Computed values

compound & space group & theory & result \\
\hline
CuPt-type AgPt & - & WC & density of states within about 0.2 eV of the Fermi level 0.405 states/eV per atom; mean Fermi velocity 8.344 10⁵ m/s \\
Bi2P2S3 & R-3m, rhombohedral & RPBE & density of states within about 0.2 eV of the Fermi level 0.252 states/eV per atom \\